DFT (r2SCAN) run on intermetallic Ho₄OsZn₃ in Cmmm (remark: 4f moments left out) finished: net magnetization = 0.00 μB/atom
hybrid DFT (HSE06) run on CoFeF₆ (cobalt iron fluoride) in P2₁/c finished: theoretical direct band gap = 4.01 eV, crystal density = 3.53 g/cc
DFT (r2SCAN) run on K₃MnH₅ (potassium manganese hydride) in I4/mcm finished: volume = 18.3 Å^3/atom
r²SCAN+U run on Fe3(PO4)2Cl3 in P-1 finished: average voltage vs. Li down to 1.5 V = 2.71 V, specific capacity Q for Li at potentials ≥ 1.5 V = 520 mAh/g, volume change on Li uptake down to 1.5 V = -16 %, capacity fraction attributable to Fe if fully reduced = 100 %